tetragonal Li2InCl5 (No. 87) / DFT-PBE (remark: doubtful) / directional harmonic mean hole mass ⟨1/mh*⟩⁻¹ 3.775 m_e
cubic Ni20B6Sn3 (No. 225), uniaxial strain ε = -3% along [111] / DFT-PBEsol (remark: doubtful) / elastic strain energy 7.447 meV atom⁻¹ / uniaxial normal stress (compression negative) -7.950 GPa